First-principles data

DFT (r2SCAN) predicts that Ba6IrAgAu2 (space group R3) has a Ba 5d partial density of states at the Fermi level per eV per Ba atom of 0.54, an Ir 5d partial density of states at the Fermi level per eV per Ir atom of 0.12, an Ag 4d partial density of states at the Fermi level per eV per Ag atom of 0.012 and an Au 5d partial density of states at the Fermi level per eV per Au atom of 0.017.
DFT (r2SCAN) predicts that LaCr2Al20 (space group Fd-3m) has a La 5d partial density of states at the Fermi level per eV per La atom of 0.49, a La 4f partial density of states at the Fermi level per eV per La atom of 0.26, a Cr 3d partial density of states at the Fermi level per eV per Cr atom of 0.96 and an Al 3p partial density of states at the Fermi level per eV per Al atom of 0.23.
DFT (r2SCAN) predicts that MnRh4In3 (space group P4/mmm) has a Mn 3d partial density of states at the Fermi level per eV per Mn atom of 0.13, a Rh 4d partial density of states at the Fermi level per eV per Rh atom of 0.22, an In 5s partial density of states at the Fermi level per eV per In atom of 0.013 and an In 5p partial density of states at the Fermi level per eV per In atom of 0.11.
DFT (r2SCAN) predicts that ScTiRhPt (space group F-43m) has a Sc 3d partial density of states at the Fermi level per eV per Sc atom of 0.50, a Ti 3d partial density of states at the Fermi level per eV per Ti atom of 1.66, a Rh 4d partial density of states at the Fermi level per eV per Rh atom of 0.65 and a Pt 5d partial density of states at the Fermi level per eV per Pt atom of 0.46.
DFT (r2SCAN) gives Ca2MgAu4Si3 (space group P-4m2) a Ca 3d partial density of states at the Fermi level per eV per Ca atom of 0.44, an Au 5d partial density of states at the Fermi level per eV per Au atom of 0.11 and a Si 3p partial density of states at the Fermi level per eV per Si atom of 0.48.
DFT (r2SCAN) gives Mg3HfNi8 (space group R3m) a Hf 5d partial density of states at the Fermi level per eV per Hf atom of 0.39 and a Ni 3d partial density of states at the Fermi level per eV per Ni atom of 0.90.
DFT (r2SCAN) predicts that LaCr4C4 (space group I4/m) has a La 5d partial density of states at the Fermi level per eV per La atom of 0.35, a La 4f partial density of states at the Fermi level per eV per La atom of 0.071, a Cr 3d partial density of states at the Fermi level per eV per Cr atom of 0.75 and a C 2p partial density of states at the Fermi level per eV per C atom of 0.075.
r2SCAN+rVV10 gives Ca2HgSb (space group Amm2) a Ca 3d partial density of states at the Fermi level per eV per Ca atom of 0.23, a Hg 5d partial density of states at the Fermi level per eV per Hg atom of 0.007, a Sb 5s partial density of states at the Fermi level per eV per Sb atom of 0.010 and a Sb 5p partial density of states at the Fermi level per eV per Sb atom of 0.039.
DFT (r2SCAN) predicts that Nb7W (space group I4/mmm) has a Nb 4d partial density of states at the Fermi level per eV per Nb atom of 1.07 and a W 5d partial density of states at the Fermi level per eV per W atom of 0.81.
DFT (r2SCAN) gives Ta5Ga2Ge (space group I4/mcm) a Ta 5d partial density of states at the Fermi level per eV per Ta atom of 0.53, a Ga 4s partial density of states at the Fermi level per eV per Ga atom of 0.014, a Ga 4p partial density of states at the Fermi level per eV per Ga atom of 0.14, a Ge 4s partial density of states at the Fermi level per eV per Ge atom of 0.014 and a Ge 4p partial density of states at the Fermi level per eV per Ge atom of 0.080.
DFT (r2SCAN) predicts that La2RuIn (space group Cmcm) has a La 5d partial density of states at the Fermi level per eV per La atom of 0.87, a La 4f partial density of states at the Fermi level per eV per La atom of 0.092, a Ru 4d partial density of states at the Fermi level per eV per Ru atom of 0.45, an In 5s partial density of states at the Fermi level per eV per In atom of 0.063 and an In 5p partial density of states at the Fermi level per eV per In atom of 0.83.
DFT (r2SCAN) predicts that Sc8IrSn2 (space group C2/m) has a Sc 3d partial density of states at the Fermi level per eV per Sc atom of 0.81, an Ir 5d partial density of states at the Fermi level per eV per Ir atom of 0.15, a Sn 5s partial density of states at the Fermi level per eV per Sn atom of 0.008 and a Sn 5p partial density of states at the Fermi level per eV per Sn atom of 0.12.